## amorphous phase of In-Ga-Zn-O with 1:1:2 cation stoichiometry, O atom (neighbours Ga at 1.86 Å (which has 4 O), Zn at 1.97 Å (4 O), Zn at 2.10 Å (4 O), In at 2.39 Å (6 O)), defect-free, melt-quenched sample 7
HSE06 ΔSCF on r2SCAN geometries results
remark: not checked against measurements; a learned potential made the glass
O 1s XPS binding energy shift vs. the mean over O atoms in the defect-free film: 0.46 eV

## ZrO2 on SiO2 (both amorphous), O atom (bonded to 1 Si at 1.63 Å and 2 Zr at 2.17 to 2.33 Å; 4.8 Å from the defect's centre; 0.1 Å into the amorphous ZrO2 from the interface) at an O vacancy (charge +2; 2.8 Å into the amorphous ZrO2 from the interface) in a stack
HSE06 ΔSCF results
remark: atoms' shifts narrowly missed their lab check; one small model of the interface; includes a wider rearrangement of the stack; atoms move off their sites
E_B − ⟨E_B⟩ for O 1s (average taken inside the amorphous ZrO2 without the defect): 1.27 eV

## rhombohedral barium titanium oxide (space group R3m), silver-for-titanium substitution (Ag_{Ti})
HSE06 results
ZPL position for electron capture by a center of charge -2: 2.18 eV
reorganisation energy λ for electron capture by a centre of charge -2: 1.00 eV
mean phonon energy E_ph for capture of an electron by the -2 charge state: 78 meV
S (Huang–Rhys, lower bound) for e⁻ capture at q = -2: 12.8
classical electron capture barrier for charge state -2: 0.35 eV
free-to-bound emission peak (radiative electron capture, initial q = -2): 1.18 eV

## clean (001)-oriented slab of monoclinic HfO2, etch step SOCl2(g) → Cl (on 2 Hf) + SOCl (on 2 Hf and 1 O), with the surface's Hf-O parted (SOCl2 breaking its S-Cl bond), cell area 1.06 nm²
RPBE//r2SCAN+rVV10 results
remark: not checked against measurements; the surface is metastable, as it has a lower form
reactant adsorption energy before reaction (negative means binding): -0.05 eV
reaction energy relative to the separated reactants: -1.28 eV

## La in place of Hf at the 180° domain wall on (010) in polar orthorhombic (Pca21) Hf0.5Zr0.5O2, with the tetragonal pattern kept and the polar layers in register, cations ordered in planes that alternate along c, at -1% biaxial strain across the polar axis, charge -1, defect at (0, 0, 0) of the non-polar parent's cell, one defect per 53 Å² of wall, wall moving with oxygen staying in its cation tetrahedron
r2SCAN on r2SCAN+rVV10 geometries results
remark: not checked against measurements
pristine-wall migration barrier for the same area of wall: 0.116 eV

## BAs (F-43m) with Ge on 1.56% of the As sites (5.7×10²⁰ cm⁻³), periodic array of neutral dopants, at the undoped r2SCAN lattice, no spin-orbit coupling
r2SCAN results
remark: not checked against measurements
dopant-induced VB edge shift (host-core reference): 0.090 eV
remaining spectral weight at the top of the valence band: 96 %
Ge contribution to the valence band maximum: 2.9 %
energy shift of the bottom of the conduction band on doping, with the cores of the host atoms lined up: 0.038 eV
retained spectral weight at the conduction band minimum (CBM): 99 %
Ge-projected weight of the conduction-band edge: 0.5 %

## tungsten (W) (space group Pm-3n), boron interstitial (B_{i}), energetically preferred site, B with 7 neighboring W
r2SCAN results
B Bader charge: -1.00 e
B Bader volume: 8.5 Å3

## an extra Rh atom in amorphous AlN, charge -1, Fermi level at mid-gap, mean over cells' lowest sites
PBEsol on r2SCAN geometries results
remark: not checked against measurements; a learned potential made the glass
solution energy relative to bulk Rh: 1.61 eV
solution energy relative to a free Rh atom: -5.06 eV